First-principles data

formula  symmetry  case  method  remark  ΔE_sub [eV]
TiHfS₂Se₂  P3m1, No. 156  tellurium-on-sulfur substitution (next to 3 Hf), 1 in 8  r2SCAN  doubtful: it includes the strain energy of another functional's geometry  1.50
LaRhSi₃ (lanthanum rhodium silicide)  I4mm, No. 107  antimony-on-silicon substitution (5-fold site), 1 in 15  PET-OMat-S (machine-learned potential)  -  0.57
PtHfSe₂Te₂  P3m1, No. 156  bismuth-on-tellurium substitution (next to 3 Pt), 1 in 8  optB88-vdW  doubtful: it includes the strain energy of another functional's geometry  0.72
wurtzite aluminum nitride  -  tin-on-aluminum substitution, 1 in 24  PBE+D3(BJ)  doubtful: it includes the strain energy of another functional's geometry  5.36